Q: What does r2SCAN molecular dynamics give for the recoil ejection of AlF from the surface of AlN(0001), with NH2 on three in four of the top Al atoms and NH3 on the rest, then modified (NH2 replaced by F: 1.0 per nm²) (outward momentum normal to the surface imparted to the entire AlF moiety, attached via 3 Al–N bonds with its Al lying 2.52 Å beneath the topmost atom, 1.00 nm² simulation cell, 0 K) (remark: not checked against measurements)?
A: The estimated outward kinetic energy of the ejected AlF after a recoil of 17.76 eV is 3.65 eV.